Calculated properties

PBEsol gives a Mo substitutional on Cr (MoCr) (next to 3 Al and 9 Cr) in alpha-Al8Cr5 (space group R3m, #160) (1 out of 10) a cell parameter a of 12.77 Å, a c-axis lattice parameter of 7.814 Å, an average distance from the impurity site to the 12 nearest atoms of 2.582 Å and a ΔV_atom/V_atom of 2.025 %.

HSE06 gives the (11-20) surface of ZnKSb (space group P63/mmc, #194) (6.7 Å thick layer) a calculated smallest valence-to-conduction band gap at the same k-point of 1.428 eV.

PBEsol gives a Hf substitutional on Zr (HfZr) (14-fold site) in kappa-phase Mo4Zr9O3 (1 out of 18) a substitution energy E_sub of 0.0 eV.

LDA gives the (11-20) surface of LaScSe2 (space group R-3m) (11.9 Å film) (remark: doubtful: it includes the strain energy of another functional's geometry) a surface energy σ of 1.0 J/m^2.

PBEsol predicts that a Si substitutional on Sb (Si_{Sb}) in V5TiSb2 (space group P-4m2, #115) (1 out of 8) has a DOS within ~0.4 eV of EF of 1.112 states/eV per atom.

PBEsol predicts that a neutral Ir vacancy (VIr) (site 1 of 2) in Rh5Ir3 (space group Pmm2, #25) (32 atoms/cell) has a DOS within ~0.4 eV of EF of 1.191 states/eV per atom.

vdW-DF gives TiMo3S4Se2Te2 (space group Cm) a calculated electronic band gap of 0.0 eV.

PBEsol gives a Ti substitutional on Cr (TiCr) in CrLiK2F6 (space group Fm-3m, #225) (1 out of 4) a net μ_spin per cell of 9.999 μ_B and a largest local magnetic moment (spin contribution) of 2.814 μ_B.

LDA predicts that Zr6C2O (space group Pnnm, #58) has a DOS within ~0.4 eV of EF of 0.777 states/eV per atom.

N12 gives Ga5Co2Ba (space group Immm, #71) (remark: doubtful: it includes the strain energy of another functional's geometry) a heat of formation of -0.4 eV/atom.

r2SCAN+rVV10 predicts that ordered GeS0.5Se0.5 (space group P21/c, #14) has a harmonic mean of the directional hole effective masses of 1.083 m_0.

DD-r2SCANH gives lakargiite (calcium zirconate) a calculated largest spacing between adjacent energy levels near the Fermi level of 6.694 eV and a calculated energy separation between the highest filled and lowest empty states of 6.694 eV.